Calculated properties

r2SCAN+rVV10 gives CrMoTe₄ (P1, #1) an elastic constant (C44) of 19.3 GPa, an elastic constant (C55) of 21.0 GPa, an elastic constant (C66) of 13.8 GPa, an elastic constant (C14) of -3.3 GPa, an elastic constant (C15) of 5.2 GPa and an elastic constant (C16) of -5.8 GPa.